First-principles data

[DFT (r2SCAN)] CsPo2O6 (Fd-3m): mean Bader basin volume (Cs) = 39.7 Å³, mean Bader basin volume (Po) = 12.6 Å³, mean Bader basin volume (O) = 16.4 Å³
[r2SCAN+rVV10] La2AgInSe5 (Cmc21): mean Bader basin volume (Ag) = 19.7 Å³, mean Bader basin volume (La) = 21.8 Å³, mean Bader basin volume (In) = 17.3 Å³, mean Bader basin volume (Se) = 29.3 Å³
[DFT (r2SCAN)] orthorhombic Au3 Ca2 Sn1 (Fmmm): mean Bader basin volume (Ca) = 13.9 Å³, mean Bader basin volume (Au) = 28.4 Å³, mean Bader basin volume (Sn) = 27.3 Å³
[DFT (r2SCAN)] orthorhombic Rh1 Si1 Zr2 (Pmc21): mean Bader basin volume (Zr) = 14.6 Å³, mean Bader basin volume (Rh) = 22.9 Å³, mean Bader basin volume (Si) = 21.2 Å³
[DFT (r2SCAN)] hexagonal S6 Sn1 V3 (P6322): mean Bader basin volume (Sn) = 24.3 Å³, mean Bader basin volume (V) = 9.2 Å³, mean Bader basin volume (S) = 23.6 Å³
[DFT (r2SCAN)] orthorhombic Hf1 Pd6 Pt5 (Immm): mean Bader basin volume (Hf) = 11.6 Å³, mean Bader basin volume (Pd) = 14.7 Å³, mean Bader basin volume (Pt) = 17.0 Å³
[DFT (r2SCAN)] orthorhombic Au1 Ba1 Ge1 Si2 Sr1 (Fmmm): mean Bader basin volume (Ba) = 26.8 Å³, mean Bader basin volume (Sr) = 20.1 Å³, mean Bader basin volume (Au) = 30.1 Å³, mean Bader basin volume (Ge) = 27.2 Å³, mean Bader basin volume (Si) = 24.2 Å³
[r2SCAN+U] monoclinic Cs2 Cu2 O6 Pu1 (C2/m): mean Bader basin volume (Cs) = 31.9 Å³, mean Bader basin volume (Cu) = 15.0 Å³, mean Bader basin volume (Pu) = 13.3 Å³, mean Bader basin volume (O) = 15.0 Å³
[DFT (r2SCAN)] monazite lanthanum phosphate: mean Bader basin volume (La) = 17.6 Å³, mean Bader basin volume (P) = 2.8 Å³, mean Bader basin volume (O) = 14.2 Å³
[r2SCAN+U] triclinic H3 O16 P4 V2 (P1): mean Bader basin volume (V) = 6.5 Å³, mean Bader basin volume (H) = 1.2 Å³, mean Bader basin volume (P) = 2.8 Å³, mean Bader basin volume (O) = 14.8 Å³
[r2SCAN+rVV10] monoclinic P2 Sb1 Se6 Tl1 (P21): mean Bader basin volume (Tl) = 29.8 Å³, mean Bader basin volume (Sb) = 23.7 Å³, mean Bader basin volume (P) = 14.9 Å³, mean Bader basin volume (Se) = 31.2 Å³
[DFT (r2SCAN)] tetragonal As1 B2 Ru5 Ta2 (P4/mbm): mean Bader basin volume (Ta) = 12.9 Å³, mean Bader basin volume (Ru) = 14.7 Å³, mean Bader basin volume (B) = 7.2 Å³, mean Bader basin volume (As) = 13.5 Å³
[DFT (r2SCAN)] RbK2VO4 (I-42m): mean Bader basin volume (Rb) = 27.6 Å³, mean Bader basin volume (K) = 20.3 Å³, mean Bader basin volume (V) = 7.7 Å³, mean Bader basin volume (O) = 19.3 Å³
[r2SCAN+rVV10] monoclinic Br12 Ca5 Ge1 (C2/m): mean Bader basin volume (Ca) = 13.7 Å³, mean Bader basin volume (Ge) = 17.8 Å³, mean Bader basin volume (Br) = 39.9 Å³
[DFT (r2SCAN)] cubic perovskite CsHgF3: mean Bader basin volume (Cs) = 33.6 Å³, mean Bader basin volume (Hg) = 17.5 Å³, mean Bader basin volume (F) = 15.1 Å³
[DFT (r2SCAN)] tetragonal La1 N2 Ti1 (P4/nmm): mean Bader basin volume (La) = 21.2 Å³, mean Bader basin volume (Ti) = 7.9 Å³, mean Bader basin volume (N) = 14.2 Å³
[DFT (r2SCAN)] orthorhombic Ca6 N2 Sn3 Sr1 (Cmmm): mean Bader basin volume (Sr) = 19.1 Å³, mean Bader basin volume (Ca) = 15.1 Å³, mean Bader basin volume (Sn) = 48.6 Å³, mean Bader basin volume (N) = 20.8 Å³
[DFT (r2SCAN)] trigonal Mg1 O6 Pt1 Te1 (P-31c): mean Bader basin volume (Mg) = 5.1 Å³, mean Bader basin volume (Pt) = 12.4 Å³, mean Bader basin volume (Te) = 8.6 Å³, mean Bader basin volume (O) = 12.7 Å³
[DFT (r2SCAN)] monoclinic Ir2 Lu5 (C2/c): mean Bader basin volume (Lu) = 19.2 Å³, mean Bader basin volume (Ir) = 36.5 Å³
[DFT (r2SCAN)] tetragonal Ca2 Ir1 N1 Zn1 (P4/mmm): mean Bader basin volume (Ca) = 13.4 Å³, mean Bader basin volume (Ir) = 27.5 Å³, mean Bader basin volume (Zn) = 28.3 Å³, mean Bader basin volume (N) = 11.8 Å³
[DFT (r2SCAN)] trigonal Ca1 P2 Rh2 (P-3m1): mean Bader basin volume (Ca) = 13.1 Å³, mean Bader basin volume (Rh) = 18.4 Å³, mean Bader basin volume (P) = 19.0 Å³
[DFT (r2SCAN)] Li4WO5 (P-1): mean Bader basin volume (Li) = 2.9 Å³, mean Bader basin volume (W) = 8.5 Å³, mean Bader basin volume (O) = 13.7 Å³
[r2SCAN+rVV10] tetragonal Ag1 Au1 I4 Li2 (I-42m): mean Bader basin volume (Li) = 4.1 Å³, mean Bader basin volume (Ag) = 25.5 Å³, mean Bader basin volume (Au) = 29.9 Å³, mean Bader basin volume (I) = 49.5 Å³
[DFT (r2SCAN)] Sr2Rh3Pt (R-3m): mean Bader basin volume (Sr) = 16.5 Å³, mean Bader basin volume (Rh) = 19.8 Å³, mean Bader basin volume (Pt) = 22.3 Å³